Computed values

crystal & space group & system & theory & DOS near E$_{F}$ (about ±0.4 eV) [states/eV per atom] \\
\hline
NbMoCr$_{4}$ & F$\bar{4}$3m & W$_{Mo}$ defect, 1 in 4 & TPSS & 1.267 \\
Ag$_{14}$GaSn & Amm2 & neutral Vac$_{Ag}$ defect (site 4 of 7), 32-atom cell & HISS & 0.242 \\
Sc$_{2}$RuAgC & P4/mmm & - & r2SCAN+rVV10 & 0.498 \\
NbRhCo2 & P4/mmm & neutral Rh vacancy, 32-atom cell & DFT-PBEsol & 1.024 \\